{"compound": "hexagonal Cu3Sn", "space_group": "P63/mmc, No. 194", "system": "neutral interstitial N atom (N_i), 24-atom cell, Cu-rich", "method": "DFT-LDA", "remark": "doubtful: it includes the strain energy of another functional's geometry", "formation enthalpy [eV]": 1.7}
{"compound": "rhombohedral LiNaClBr", "space_group": "R3m, No. 160", "system": "Te dopant on a Br site (TeBr), under -1.5% of biaxial strain in the (0001) plane, 1 in 7", "method": "HSE06 hybrid DFT", "calculated maximum gap around the Fermi energy [eV]": 3.606, "calculated occupied-unoccupied gap [eV]": 0.000, "net spin magnetic moment per cell [μ_B]": 1, "largest local spin magnetic moment μ_spin [μ_B]": 0.439}
{"compound": "Ge3N4", "space_group": "I-43d", "system": "Si substituting for N, 1 in 16", "method": "GGA-PBE", "remark": "doubtful", "energy of substitution [eV]": 2.7}
{"compound": "orthorhombic PtPdAuIn", "space_group": "Pmm2, No. 25", "method": "PET-MAD-S 1.6 (machine-learned potential)", "E_f [eV per atom]": -0.4}
{"compound": "trigonal ordered InP0.5Sb0.5", "space_group": "P3m1, No. 156", "system": "(11-20) face, 6.7 Å film", "method": "PET-OMat-S+D3(BJ) (machine-learned potential)", "surface energy σ [J/m²]": 0.5}
{"compound": "triclinic Mg3ZnSi4N8", "space_group": "P1, No. 1", "method": "PET-MAD-S 1.6 (machine-learned potential)", "incompressibility [GPa]": 177}
{"compound": "orthorhombic GaAl2Sb3", "space_group": "Imm2, No. 44", "system": "(100) face, 4.4 Å film", "method": "revPBE+D3", "calculated energy gap [eV]": 1.4}
{"compound": "hexagonal In2GaAlO6", "space_group": "P-6m2, No. 187", "system": "Hg dopant on an In site (HgIn), 1 in 6", "method": "GGA-PBEsol", "net spin magnetic moment per cell [μ_B]": 1, "largest local spin magnetic moment μ_spin [μ_B]": 0.142}
{"compound": "trigonal IrPd3", "space_group": "P-3m1, No. 164", "system": "(10-10) face, 4.7 Å film", "method": "GGA-PBEsol", "vacuum work function [eV]": 5.4}
{"compound": "orthorhombic ordered Cs0.5Rb0.5O", "space_group": "Imm2, No. 44", "system": "(100) face, 8.4 Å film", "method": "GGA-PBE", "ionization potential (IP) [eV]": 1.9}
{"compound": "monoclinic ordered Ta0.25Nb0.75O2", "space_group": "C2/m, No. 12", "method": "GGA-PBEsol", "remark": "doubtful: it includes the strain energy of another functional's geometry", "E_f [eV per atom]": -2.6}
{"compound": "orthorhombic InS", "space_group": "Pnnm", "system": "(010) surface, 10.7 Å film", "method": "HSE06 hybrid DFT", "calculated energy gap [eV]": 0.0, "observed": "bulk InS (orthorhombic, Pnnm): band gap 1.9 eV"}
{"compound": "cubic ordered Sn0.625Si0.375", "space_group": "P-43m, No. 215", "method": "PW91", "average volume per atom [Å^3/atom]": 30}
{"compound": "SrPb2Ti3O9", "space_group": "P4mm", "system": "V substituting for Ti (site 1 of 3), 16.7% V", "method": "GGA-PBE", "remark": "doubtful: the moment doesn't fit the electron count, so bands are partly filled on this k-mesh", "net spin magnetic moment per cell [μ_B]": 0.837, "largest local spin magnetic moment μ_spin [μ_B]": 0.721}
{"compound": "NiAs-type CrTe", "space_group": "P63/mmc", "method": "HSE06 hybrid DFT", "largest local spin magnetic moment μ_spin [μ_B]": 3.862, "observed": "ordered moment 2.45 μB (NiAs type, for Cr)"}
{"compound": "orthorhombic TlTaS3", "space_group": "Pnma, No. 62", "system": "(010) face, 6.9 Å film", "method": "GGA-PBEsol", "CBM depth below vacuum [eV]": 4.2}